rev-vdW-DF2 predicts that Ir(C2H4)Cp adsorbed on Ir(211) precovered with 4.4 CO per nm² (simulation cell of 1.82 nm² in the surface plane) (remark: this method missed its lab check on clean surfaces) has a formation energy (against Ir(s), CH4(g) and H2(g)) of 5.40 eV. HSE06 ΔSCF on r²SCAN+rVV10 geometries gives a C atom (in a molecule with no bond to the surface; bonded to O and Co; one of 2 alike) of intact adsorbed CoCp(CO)2 on hydroxylated α-Al2O3(0001) slab carrying 15.3 bridging OH groups per square nanometer of surface (surface concentration Γ = 0.73 nm⁻²) (remark: its lab check passed, but had no case like this; less sure, as electrons probably drifted into a level that the hole pulls down) a core-level C 1s binding energy (from the vacuum level of the adsorbate-free surface, calibrated to one measured line) of 292.51 eV. DFT-HSE06 gives a pair made of C substituting for B and H at an interstitial site in c-boron nitride (charge +1, spin 1/2, about C3v symmetry, nucleus: B with 4 N at 1.53 to 1.57 Å, 2.3 Å from the atom with the most spin, mean of 3 alike) (remark: in a test radical the isotropic part was over 25% off the all-electron value) a principal ¹¹B hyperfine value (smallest in size) of 15.9 MHz, a principal ¹¹B hyperfine value (middle in size) of 17.1 MHz, a principal ¹¹B hyperfine value (largest in size) of 23.2 MHz and a core-polarization part of the isotropic ¹¹B hyperfine coupling of -1.27 MHz. CCSD(T)//ωB97X-D3(BJ) gives the ligand redistribution NbH3Cl2(g) + SiH4(g) → NbH4Cl(g) + SiH3Cl(g) (remark: not checked against measurements; the saddle lies below the separated products; its basis overbinds saddles with such heavy atoms, so the barrier is probably too low) an activation enthalpy at 298 K (from separated reactants, singlet path) of 69.6 kJ/mol.